reaction Al(hfac)I* → Al(hfac)* + I* on Al/Cu-terminated θ-CuAl2(101), hfac: hexafluoroacetylacetonate | RPBE//rev-vdW-DF2 (remark: this method puts whole depositions too far uphill) | reaction energy relative to isolated adsorbed species, without coadsorbate interactions: 0.05 eV
the reaction SiBr3I* → SiBr2I* + Br* on Si-terminated Mo5Si3(110) | r2SCAN+rVV10//rev-vdW-DF2 (remark: not checked against measurements) | reaction energy relative to isolated adsorbed species, without coadsorbate interactions: -1.76 eV
(100) facet of LiF, ligand transfer F* + Si(CH3)3(OCH3) → OCH3* + SiF(CH3)3, which hands OCH3 to a top Li atom (originally bonded to 5 F), A = 1.18 nm² per surface cell | RPBE//r2SCAN+rVV10 (remark: not checked against measurements; a surface atom is also pulled from its site; the product has a lower form) | ΔE (separated reactants → separated products): 2.11 eV | E_des of the gaseous product: 0.03 eV
otherwise hydrogen-terminated Si(111) surface, reaction I* + H* → HI(g) (recombinative desorption) at two neighbouring top atoms (Ge-I and Ge-H), lateral cell area of 1.15 nm² | rev-vdW-DF2//r2SCAN+rVV10 (remark: not checked against measurements) | E_rxn to fully separated products: 2.71 eV
CH2OH* → CHOH* + H* on the Al-terminated D0₂₃ ZrAl3(110) surface | r2SCAN+rVV10//rev-vdW-DF2 (remark: not checked against measurements) | reaction energy relative to isolated adsorbed species, without coadsorbate interactions: 0.90 eV
hydroxylated β-Ga2O3(010) with 5.8 terminal and 5.8 bridging OH/nm², reaction O-H* + O-Ga(NMe2)2* → (O)2Ga(NMe2)* + HNMe2 (later ligand exchange; following O-H* + Ga(NMe2)3 → O-Ga(NMe2)2* + HNMe2; the grafted Ga is bonded to one O and one OH of the surface), lateral cell area of 1.37 nm² | RPBE//r2SCAN+rVV10 (remark: not checked against measurements; other bonds change too) | E_rxn to fully separated products: -0.57 eV | ΔE(ads. products), pre-desorption reaction energy: -0.14 eV | product desorption energy: -0.43 eV
F-doped silicon oxide (SiOF) with 7 at.% F (amorphous Si36F8O68 model), reaction Si-O + H2S → Si-SH + H-O of one molecule with one Si-O bond, at one Si–O bond (1.62 Å) chosen for its low-lying transition state, where the attacked Si has 1 F and 3 O neighbors and the leaving O has 2 Si neighbors and a bond angle of 122° | r2SCAN on r2SCAN+rVV10 geometries (remark: the same calculation in r2SCAN+rVV10 missed its lab check on reaction energies; the glass is a bond-switching model) | reaction energy relative to the gas-phase molecule and the pristine glass (negative = exothermic): 0.97 eV
α-cristobalite SiO2(101) with a single-silanol density of 4.9 × 10^14 cm⁻², etch step (*O)3Si(OH) + HF(g) + NH3(g) → (*O)2SiF(OH) + *OH + NH3(g) (HF breaking the Si-O back bond, with NH3 as the proton's relay), A = 1.63 nm² per surface cell | rev-vdW-DF2//r2SCAN+rVV10 (remark: not checked against measurements; the product is barely a minimum) | reaction energy from the separated reactants to the adsorbed products, before desorption: -0.51 eV
AlN(0001), with OH on three in four of the top Al atoms and H2O on the rest, etch step *Al + *OH + HCl(g) → *Al-Cl + H2O(g) (HCl turning OH into H2O), 1.00 nm² cell | HSE06-D3(BJ)//r2SCAN+rVV10 (remark: not checked against measurements; other bonds change too; the polar slab has an unscreened field; the surface is metastable, as it has a lower form) | ΔE_rxn with reactants and products at infinite separation: -0.41 eV | reaction energy from separated reactants to adsorbed products: -0.58 eV
the reaction AlClF* → AlF* + Cl* on Al-terminated Ni2Al3(10-11) | rev-vdW-DF2 (remark: this method puts whole depositions too far uphill) | reaction energy relative to isolated adsorbed species, without coadsorbate interactions: -0.42 eV
Si2H6* → 2 SiH3* on F-precovered Mo(321) (10.8 F/nm²), lateral cell area: 1.11 nm² | optB88-vdW//rev-vdW-DF2 (remark: not checked against measurements; an adsorbate has partly split; an adsorbed state may be short-lived; it may split as it lands; the layer rearranges into a higher form than its reference, and a lower one may exist) | reaction energy relative to isolated adsorbed species, without coadsorbate interactions: -0.43 eV
otherwise clean GaAs(110), reaction C2H5* + H* → C2H6(g) (recombinative desorption) at two top atoms that face each other across a trough (Ga-C2H5 and As-H), 1.35 nm² cell | rev-vdW-DF2//r2SCAN+rVV10 (remark: not checked against measurements) | E_rxn to fully separated products: -0.64 eV | ΔE(ads. products), pre-desorption reaction energy: -0.85 eV | product desorption energy: 0.20 eV
cleavage of hydrogen from surface-bound COH, with CO and H both staying adsorbed, on NiAl(100) terminated by aluminum | optB88-vdW//rev-vdW-DF2 (remark: not checked against measurements) | reaction energy relative to isolated adsorbed species, without coadsorbate interactions: -1.39 eV
unpassivated InP(110) surface, etch step (*P)2(*PH)InCl → the surface without it + InCl(g) (InCl leaving; once the site has reacted with 1 HCl), A = 1.47 nm² per surface cell | rev-vdW-DF2//r2SCAN+rVV10 (remark: not checked against measurements) | ΔE to the separated products: 2.20 eV
surface reaction SiH2Cl2* → SiH2Cl* + Cl* on the (111) face of NiSi with mixed Ni–Si termination and 1.9 preadsorbed OCH(CH3)CH2N(CH3)2 per nm², 1.54 nm² cell, dmap: 1-dimethylamino-2-propoxide | r2SCAN+rVV10//rev-vdW-DF2 (remark: not checked against measurements; an adsorbed state may be short-lived; only a state on top of the layer, and a chemisorbed one may have been missed; the layer has a lower arrangement that the search missed) | reaction energy relative to isolated adsorbed species, without coadsorbate interactions: -1.54 eV
clean GaN(000-1) 2x2, Ga adatom model, reaction Zn(C2H5)2(g) → ZnC2H5* + C2H5* (dissociative adsorption; ZnC2H5 goes to the N rest atom and C2H5 to the Ga adatom) at an adatom and the nearest rest atom (bare Ga and bare N), lateral cell area of 1.05 nm² | RPBE//r2SCAN+rVV10 (remark: not checked against measurements) | energy of the product relative to the separated reactants: -2.46 eV